First-principles data

Task: estimate the RPBE//r2SCAN+rVV10 result for the etch step (*O)3SiF + HF(g) + NH3(g) → (*O)2SiF2 + *OH + NH3(g) (HF breaking the Si-O back bond, with NH3 as the proton's relay) on OH-terminated α-cristobalite SiO2(101) (4.9 single silanols/nm²) (1.63 nm^2 surface supercell) (remark: not checked against measurements; a proton is already shared or passed in the adsorbed state).
Answer: co-adsorption energy of both molecules before reaction (negative if bound) -1.01 eV